First-principles data

| Formula | System | Functional | Remark | ⁶⁷Zn quadrupole coupling constant (C_Q) [MHz] |
|---|---|---|---|---|
| amorphous InGaZnO4 | Zn atom (bonded to 4 O; to 5 O without the defect; 3.45 Å from the defect) at interstitial H (charge +1; as a hydroxyl; nearest metals Ga at 2.4 Å, Ga at 2.5 Å, Zn at 2.7 Å, Ga at 3.0 Å and Ga at 3.1 Å) | HSE06 on r²SCAN geometries | such values missed their lab check; a learned potential made the glass | 23.0 |